Calculations on Y2InBiO7 in Ama2 with DD-r2SCANH+SOC yield a calculated smallest direct gap of 3.637 eV.
Calculations on LiAgSO4 in I-4, no. 82 with HSE06 yield a calculated smallest direct gap of 5.315 eV.